First-principles data

| formula | symmetry | case | functional | remark | result |
|---|---|---|---|---|---|
| Mg3MnO4 | Pm-3m | temperature: 300, grain: 20 | Boltzmann equation in PET-OMat, on a structure that the potential relaxed and DFT didn't | without scattering by spins | MLIP-BTE κ_l ∥ b at 300 K 17.22 W/(m·K); κ_ph ∥ c (300 K, BTE, ML potential) 17.22 W/(m·K); average lattice thermal conductivity at 300 K for a grain size of 20 nm (BTE, machine-learning potential) 6.60 W/(m·K) |
| TbCu3FeTi3O12 | R-3 | temperature: 300 | Boltzmann equation in PET-OMat, on a structure that the potential relaxed and DFT didn't | without scattering by spins | MLIP-BTE κ_l ∥ b at 300 K 3.01 W/(m·K); κ_ph ∥ c (300 K, BTE, ML potential) 3.01 W/(m·K) |